Calculated properties

Compound  Case  Method  Remark  Deformation energy of the surface [eV]  Deformation energy of the adsorbate [eV]  Interaction energy of the deformed adsorbate and surface [eV]  Nonlocal dispersion term of the adsorption energy [eV]
octafluorocyclobutane adsorbed on α-cristobalite SiO2(101) with 4.9 F per nm²  coverage 0.61 per nm², intact  r²SCAN+rVV10  -  0.00  0.01  -0.42  -0.28
Si2Cl6 adsorbed on GaN(0001), with OH on three in four of the top Ga atoms and H2O on the rest  coverage 0.95 per nm², intact  r²SCAN+rVV10  partly dissociated, with a bond stretched by over 18%; the slab has an unscreened polarization field; the surface is metastable, as it has a lower form; at best metastable, as a reacted form is lower in r2SCAN+rVV10; a bond of the surface opens  3.30  3.88  -8.15  -0.64